{"formula": "CsVOF3", "sg": "#55", "case": "temp. 300 K", "xc": "r²SCAN+U", "median lifetime of heat-carrying phonons along the direction of highest thermal conductivity [ps]": 0.79}